Computed values

P42/nmc tetragonal Hf0.75Zr0.25O2, Ga on 6.25% of cation sites, compensating O vacancies on 1.56% of O sites, stress-free, one quasi-random Hf23Zr7Ga2O63 cell by HSE06 (remark: the same calculation in r2SCAN+rVV10 missed its lab check; the tetragonal cell is distorted, and is tetragonal only on average; the cell is held, and may deform if free; functionals disagree widely) -> direction-averaged clamped-strain static permittivity 28.2, smallest eigenvalue of the static εr tensor at zero strain change 19.1, intermediate principal value of the clamped static dielectric tensor 29.0, maximum principal static dielectric constant, strain-clamped 36.3